Computed values

CsLaS2 (space group #160) | r2SCAN (remark: without LO-TO splitting) | highest phonon wavenumber at q = 0 (without LO–TO splitting) 244 cm-1